Simulation summary

Formula  Space group  Method  Spontaneous polarisation [μC/cm²]
ordered Mg0.75Zn0.25O  Cm  r²SCAN+rVV10, at 0 K, by one route  76.6